Simulation summary

Task: estimate the r²SCAN result for orthorhombic ZrTa₂Ru₂ (No. 63).
Answer: resistivity times mean free path along worst axis 44.1 ×10⁻¹⁶ Ω m²

Task: estimate the r2SCAN+rVV10 result for BaBi5 (Cmmm).
Answer: resistivity times mean free path along worst axis 22.4 ×10⁻¹⁶ Ω m²

Task: estimate the r²SCAN result for orthorhombic Ca₂Ni₃B₆ (No. 65).
Answer: resistivity times mean free path along worst axis 25.3 ×10⁻¹⁶ Ω m²

Q: What does r²SCAN give for monoclinic Ta₃Mo (No. 11)?
A: The resistivity times mean free path along worst axis is 9.64 ×10⁻¹⁶ Ω m².

Task: estimate the r²SCAN result for rhombohedral YPdAl₄Ge₂ (No. 166).
Answer: resistivity times mean free path along worst axis 70.6 ×10⁻¹⁶ Ω m²

Q: What does r²SCAN give for tetragonal Ti₃Pd₂Zn (No. 99)?
A: The resistivity times mean free path along worst axis is 21.2 ×10⁻¹⁶ Ω m² and the spin polarisation of current is -14 %.

Task: estimate the r²SCAN result for Sc6Ni5Ir (Cmmm).
Answer: resistivity times mean free path along worst axis 9.69 ×10⁻¹⁶ Ω m²

Task: estimate the r²SCAN result for orthorhombic YAuGa₄ (No. 63).
Answer: resistivity times mean free path along worst axis 19.8 ×10⁻¹⁶ Ω m²